We ran DFT (LDA) on the (100) facet of CaY5 [Cm, monoclinic] and found that its γ_surf is 0.97 J m⁻². We ran DFT (r2SCAN) on the (011) facet of Hg7Zn8SnS16 [P1, triclinic] and found that its γ_surf is 0.33 J m⁻². When the (110) facet of As4Te4 [P2_1/c, monoclinic] is calculated with r2SCAN+rVV10, the γ_surf is 0.24 J m⁻². We ran DFT (r2SCAN) on the (011) facet of Bi8In4CrNb3O28 [P1, triclinic] and found that its γ_surf is 0.67 J m⁻². We ran DFT (r2SCAN) on the (100) facet of NaPt2Ga4 [Pnma, orthorhombic] and found that its γ_surf is 0.78 J m⁻². When the (100) facet of LuN (lutetium nitride) [Fm-3m, cubic] is calculated with DFT (r2SCAN), the γ_surf is 1.32 J m⁻². When the (11-23) facet of rhombohedral lithium niobate [R3c, rhombohedral] is calculated with DFT (r2SCAN), the γ_surf is 1.19 J m⁻². When the (001) surface of Y2Si [Cmcm] is calculated with DFT (PBEsol), the γ_surf is 1.24 J m⁻². We ran DFT (r2SCAN) on the (131) facet of Zr3Ga3Al [Cmcm, orthorhombic] and found that its γ_surf is 1.55 J m⁻². When the (310) surface of Zr5BN4 [I4/m] is calculated with DFT (r2SCAN), the γ_surf is 1.58 J m⁻². When the (10-10) facet of PtAgBi2 [P-3m1, trigonal] is calculated with r2SCAN+rVV10, the γ_surf is 0.84 J m⁻². We ran DFT (r2SCAN) on the (10-10) surface of Al3BC3 [P63/mmc] and found that its γ_surf is 1.67 J m⁻². We ran DFT (r2SCAN) on the (111) surface of Sc2Ta3Ge4 [Pnma] and found that its γ_surf is 1.88 J m⁻². We ran DFT (r2SCAN) on the (101) surface of HgBeSi2N4 [I-4] (remark: may be polar) and found that its γ_surf is 1.65 J m⁻². We ran DFT (r2SCAN) on the (010) facet of wurtz-stannite Li2CdSnS4 and found that its γ_surf is 0.24 J m⁻². When the (221) facet of Pr2InGe2 [P4/mbm, tetragonal] is calculated with DFT (r2SCAN), the γ_surf is 0.93 J m⁻².